* In5Se (Cm), (010)-oriented surface, 3.8 Å slab: SOGGA (remark: doubtful: it includes the strain energy of another functional's geometry) surface energy per unit area 0.50 J m⁻²
* K4RuN6O12 (R-3): HSE06 calculated widest gap in the density of states around EF 4.055 eV, calculated electronic gap between occupied and empty levels 4.055 eV
* Pt2B (P6_3/mmc), substitutional magnesium on the platinum site, 1 out of 16: optB88-vdW near-Fermi-level density of states (DOS, window half-width ≈ 0.4 eV) 0.420 states/eV per atom
* Mg2SiO4 (Fd-3m), Se substituting for O, 1 in 16: HSE06 calculated widest gap in the density of states around EF 3.625 eV, calculated electronic gap between occupied and empty levels 3.625 eV [lab value: undoped Mg2SiO4 (forsterite, Pnma): band gap = 8.7 eV (300 K, normal-incidence specular reflectance)]